Calculated properties

Tc incorporated on the Hf sublattice in monoclinic HfO2 [P21/c, no. 14] (total magnetization (μB): 1 for q = -4, 0 for q = -5) was studied in HISS + one-dimensional multiphonon theory with HSE06 coupling (remark: one charge is never the lowest (negative U); the repulsion is overstated; such values missed their lab check badly, and real capture can be far faster), where its direct multiphonon capture cross-section at 300 K (electron capture at charge -4) equals 4.1e-22 cm².